Cleavage through a sheet of Zn on Cu sites in the (111) plane of Cu in Fm-3m (4.52 Zn per nm² or 1 per 4 primitive cells of the plane, neutral cell, cut between atomic planes 2.06 Å apart) was studied in r2SCAN (remark: this method missed its lab check), where its change in relaxed ideal work of fracture per Zn atom (energy at the new surface minus that in the bulk, negative if embrittling) equals -0.28 eV and its relative change in relaxed W_sep vs. the pure crystal equals -6.4 %.